Calculated properties

| Compound | Space group | System | Functional | Remark | Result |
|---|---|---|---|---|---|
| interstitial Si near the interface of HfO2/SiO2 on Si(001) | - | 2.5 Å into the amorphous HfO2 from interface 2, the first interface of SiO2 with HfO2, bonded to 1 Hf + 3 O at charge +2, bonded to 1 Hf + 3 O at charge 0 | HISS | one site in one model; shallow levels aren't counted; includes a wider rearrangement of the stack | charge state stable for all Fermi levels in the Si band gap 2 e |
| galena (PbS) | - | interstitial chlorine atom | hybrid DFT (HSE06) | the guest may have taken a host atom's site | r_min(Cl–Pb), charge state q = +1 3.04 Å |
| (0001) face of beta-Si3N4 carrying 6.0 NH2 sites and 6.0 NH sites per nm² | - | band of the symmetric N-H stretch of NH2 bonded to Si (one mode per cell) at the reacting site after the step N-H* + Hf(NEtMe)4 → N-Hf(NEtMe)3* + HNEtMe, cell area 1.5 nm² | DFT (PBEsol) | not checked against measurements; the product may have lower forms | out-of-plane IR intensity per cell 1.4 km/mol |
| amorphous-phase TiSi2O6 | - | one Cl2 molecule, at one cell's bottleneck, in a ring of 4 Ti, 5 Si and 9 O atoms, centred 1.96 Å from the nearest atom of the undisturbed glass, closest contact Cl to O 2.65 Å, at the transition state | r2SCAN+rVV10 | a learned potential made the glass; for the intact gas, which may also react with the glass | molecular Bader charge -0.02 e; intramolecular bond distance 1.973 Å; maximum displacement d_max of any glass atom 0.71 Å; strain energy E_strain of the host glass 0.93 eV |
| the aqueous conversion of [GeF(OH)(H2O)2] (seesaw, singlet) to [GeF(OH)(H2O)] (trigonal pyramidal, singlet) | - | balanced by liquid water | PBE0-D3(BJ)/SMD//B3LYP-D4 with no outer waters | not checked against measurements | ΔG⦵ at 25 °C -16.2 kJ/mol |
| OsAl | Pm-3m | scandium-on-osmium substitution, rich limits from the elemental reference phases or the onset of spontaneous vacancy formation, neglecting secondary compound phases | DFT (r2SCAN) | not checked against measurements | defect formation energy of dissolved Sc, Os-rich chemical potentials, bulk Sc reference 0.11 eV; defect formation energy of dissolved Sc, Al-rich chemical potentials, bulk Sc reference -0.77 eV |
| transition state for Cl diffusion into Si-terminated IrSi(011) | - | b shortest, c longest axis, 1.3 Cl atoms/nm², between the most stable site up to 2.15 Å below the surface and the most stable one 2.15–4.3 Å below | rev-vdW-DF2 | a whole plane shifted sideways, so it may depend on the slab's size; the saddle leads to a state with a displaced host atom | lower transverse-mode frequency of chlorine in the rigid-lattice approximation 222 1/cm; ν_⊥(Cl) (higher of two modes perpendicular to the path, fixed host) 242 1/cm |
| Zn2SnO4 (P4122) with H replacing 3.12% of the O atoms, i.e. 1.5×10²¹ H atoms per cm³ | - | ordered neutral dopants, site coordinated by 3 Zn + 1 Sn, undoped-host r2SCAN lattice, point symmetry 1, no SOC | HSE06 on r2SCAN geometries | not checked against measurements | v_doped/v_undoped (band velocity at the Fermi surface, supercell folding corrected) 0.85; Fermi-surface spectral weight of the unfolded band 79 %; fraction of the band's weight on hydrogen at the Fermi surface 1.0 %; host band weight on the substitution site before doping (at the Fermi surface) 1.6 % |
| Al(C2H5)3 adsorbed on Al/Sc-terminated Al3Sc(111) precovered with 2.5 (Cp) per nm² | - | 2.03 nm² cell | RPBE//rev-vdW-DF2 | the same calculation in rev-vdW-DF2 missed its lab check on clean surfaces; the surface itself rearranges | adsorption energy E_ads (negative = bound) 0.71 eV |
| bare (001) surface of C54-TiSi2 | - | surface Ti atom (bonded to 7 Si, and to N of the adsorbate; 0.1 Å above the adsorbate-free surface's top heavy atom) beside reacted Ti(NEtMe)4 (split into C9H24N3Ti (on Si and Ti) and C3H8N (on Ti)), surface coverage 0.64 nm⁻² | r2SCAN on r2SCAN+rVV10 geometries | the thin slab distorts; the surface is metastable, as it has a lower form; other products may be lower | Bader atomic charge q(Ti) in the electronic ground state 1.35 e; Ti Bader charge (core-hole state, incl. hole charge) 0.94 e |
| gaseous AlMe2(AsH3)⁻ | - | singlet, in loosely held pieces, anion of: (arsine)dimethylaluminium | ωB97X-D3(BJ) | - | net Hirshfeld charge on the Al atom -0.07 e |
| amorphous-phase Ta3N5 | - | reaction Ta-N + CH3OH → Ta-OCH3 + H-N of one molecule with one Ta-N bond, initial state with the molecule next to one 1.98 Å bond chosen for a low-lying saddle point, target Ta bound to 5 N, departing N bound to 3 Ta at 95° and 159° from the bond | r2SCAN+rVV10 | a learned potential made the glass; other bonds change too | interatomic distance from the attacked Ta center to the leaving-group N 2.00 Å; internuclear distance r between the attacked tantalum and the oxygen of the attacking molecule 4.85 Å; d(O_molecule–H_transferred) 1.04 Å; N(leaving)–H(transferred) distance 4.84 Å |